Simulation summary

formula & system & theory & remark & result \\
\hline
N on O's site in amorphous InGaZnO4 of low density (5.24 g/cm³) & mean over sites & DD-PBE0 & a learned potential made the glass; not checked against measurements, and a related check on crystals missed; a single hole may be bound too weakly & correlation energy U including structural relaxation 0.60 eV \\
near-interfacial C-site Si in the SiO$_2$/4H-SiC(1-100) system & site with 1 O and 3 Si neighbors in amorphous SiO$_2$, 0.2 Å away from interface 1 & TASK & one site in one model; includes a wider rearrangement of the stack; the same calculation in HSE06 missed its lab check & effective correlation energy U (negative for negative-U behavior), charge state +1 1.19 eV \\